ScGa7N8 (Cm), interstitial Li
functional: the study of a defect (r2SCAN, against HSE06's band edges)
defect's formation energy in mid-gap, under the growth that favours it: 0.20 eV
interstitial's formation energy in mid-gap, from its element: -0.34 eV

ScY3O6 (R-3), neutral V_{O} defect, O-rich growth conditions
functional: DFT (r2SCAN)
formation energy: 6.99 eV